DFT results

compound & system & method & remark & C_Q(¹⁷O) [MHz] \\
\hline
a-InGaZnO$_4$ (low density, 5.24 g/cc) & O atom (bonded to 1 In, 1 Ga and 1 Zn at 1.85 to 2.16 Å), defect-free, quenched sample 7 & r²SCAN with semicore states & such values missed their lab check; a learned potential made the glass & 5.13 \\